Computed values

formula; symmetry; method; distance to the valence top of the other spin [eV]
Al1 F12 Na6; R-3; DFT-r2SCAN; 0.02